scheelite-type yttrium orthovanadate, vanadium-on-Y antisite, in the growth regime where the defect forms most readily | r2SCAN with HSE06 band edges | formation energy with Fermi level in mid gap: 1.62 eV
junction between Ga0.3125Al0.6875As and In0.3125Al0.4375Ga0.25As0.3125P0.6875 on GaAs(001) | HSE06 + SOC | electron barrier from the first layer into the second: -0.019 eV
K8I3Br4 in C2/m | r2SCAN+rVV10 | computed least direct gap: 0.73 eV | computed band gap with spin-orbit coupling: 0.44 eV
CrPdP in P-62m | r2SCAN + SOC | orbital moments (spins along c, Cr): -0.005 μB | orbital moments (spins along a, Cr): -0.013 μB | orbital moments (spins along a, Pd): 0.009 μB